First-principles data

TASK predicts that a nanosheet of ZrSnS4 (C2/m, no. 12) (1 layer) has a VBM depth below vacuum of 7.14 eV.
LDA predicts that the (100) surface of BeZnS2 (Pna21) (6.2 Å film) has a VBM depth below vacuum of 6.49 eV.
r2SCAN gives the GaBNP(11-20) surface (P3m1, no. 156) (7.9 Å film) a VBM depth below vacuum of 5.41 eV.
r2SCAN predicts that the Fr2NaAlCl6(110) surface (Fm-3m, no. 225) (10.9 Å film) has a VBM depth below vacuum of 6.77 eV.
HSE06 gives the MgZn2SSe2(100) surface (Imm2, no. 44) (9.9 Å film) a VBM depth below vacuum of 6.45 eV.
r2SCAN+D3(BJ) predicts that a nanosheet of CuSe2Cl (P21/c, no. 14) (1 layer) has a VBM depth below vacuum of 5.67 eV.
rVV10 predicts that a nanosheet of H3CdSI3 (P1, no. 1) (1 layer) (remark: doubtful) has a VBM depth below vacuum of 5.88 eV.
r2SCAN predicts that the In2AlN2As(100) surface (Imm2, no. 44) (9.2 Å film) has a VBM depth below vacuum of 5.31 eV.
r2SCAN predicts that the (010) facet of Sc2Te3 (scandium(III) telluride) (Immm, no. 71) (11.5 Å film) has a VBM depth below vacuum of 5.38 eV.
PBEsol predicts that the (11-20) surface of InBiTe2 (R-3m) (4.5 Å film) has a VBM depth below vacuum of 4.30 eV.
r2SCAN gives a nanosheet of GeSb2Te4 (GST124) (Pbam, no. 55) (2 layers) a VBM depth below vacuum of 4.35 eV.
PBEsol gives the Cd3S2Te(100) surface (Imm2, no. 44) (8.5 Å film) a VBM depth below vacuum of 5.73 eV.
HISS predicts that the ZnReF6(11-20) surface (R-3, no. 148) (7.8 Å film) has a VBM depth below vacuum of 8.41 eV.
WC gives the CaBe2P2(11-20) surface (P-3m1, no. 164) (9.3 Å film) a VBM depth below vacuum of 4.08 eV.
r2SCAN+rVV10 gives a nanosheet of ZrPt2Se5Te (Cm, no. 8) (2 layers) (remark: doubtful) a VBM depth below vacuum of 5.23 eV.
r2SCAN gives the Mg3S2Se(010) surface (Immm, no. 71) (10.6 Å film) a VBM depth below vacuum of 5.36 eV.
PBEsol gives the (010) surface of Th2Al2C3 (Pnnm) (5.8 Å film) a VBM depth below vacuum of 3.17 eV.
PBEsol gives the Fr2NiCl6(110) surface (Fm-3m, no. 225) (3.6 Å film) a VBM depth below vacuum of 6.44 eV.
r2SCAN+D3(BJ) predicts that a nanosheet of SnSSe (P63mc, no. 186) (1 layer) (remark: doubtful) has a VBM depth below vacuum of 6.65 eV.
HSE06+D3(BJ) predicts that a nanosheet of SnZnTe2 (P63mc, no. 186) (2 layers) (remark: doubtful) has a VBM depth below vacuum of 6.09 eV.
rMGGAC predicts that a nanosheet of CrS2 (chromium disulfide) (R3m, no. 160) (1 layer) has a VBM depth below vacuum of 6.21 eV.
HISS predicts that the Cd2HgS2Se(100) surface (Cmc21, no. 36) (6.3 Å film) has a VBM depth below vacuum of 6.57 eV.
PBEsol gives the Cu2ZrSSeTe(001) surface (C2/m, no. 12) (7.0 Å film) a VBM depth below vacuum of 4.15 eV.
PBEsol gives the InAl3As3Sb(11-20) surface (R3m, no. 160) (4.2 Å film) a VBM depth below vacuum of 5.39 eV.